Computed values

formula, symmetry, measured, method, result
RbSr2NaCl6, "R3, No. 146", -, PBEsol, electron band mass 0.43 m₀
KTaO3, Pm-3m, band gap 3.6 eV (perovskite), HSE06, calculated E_g 3.5 eV